Simulation summary

Ba₂CaTa₂O₈ in R3̄m by r²SCAN+D3(BJ) (remark: doubtful: it includes the strain energy of another functional's geometry) -> energy of mixing from Ba3Ta2O8 and Ca3Ta2O8 in the R-3m structure 53.45 meV/atom